Calculated properties

Crystal  Space group  Functional  Mixing enthalpy with respect to P3121 BaMgO2 and P3121 SrMgO2 [meV/atom]
Ba2SrMg3O6  C2, No. 5  WC  3.551